DFT results

## Ge₂Pb₂Y (P-3m1, #164)
PBE results
density ρ: 7.436 g/cm³
average nearest-neighbor distance: 2.895 Å
unit-cell parameter a: 4.290 Å
lattice parameter c: 9.088 Å
mean distance d_avg of the 4 nearest atoms from the Pb site: 3.128 Å

## C₂CoFeO₆ (R-3, #148), -1.6% biaxial strain parallel to (0001)
LDA results
electronic DOS in a window of about ±0.2 eV centered on the Fermi energy: 0.846 states/eV per atom
spin polarization around the Fermi energy: -96.29 %
maximum local spin moment: 3.619 μB
E_strained − E_unstrained: 4.237 meV/atom
avg. in-plane stress (+ = tension): -4.729 GPa